ordered W0.75Mo1.25Ta in #44 by AM05 (remark: doubtful: it includes the strain energy of another functional's geometry) -> formation energy -0.11 eV per atom
Ca2Li3 in #164 by r²SCAN+SOC -> formation energy 0.10 eV per atom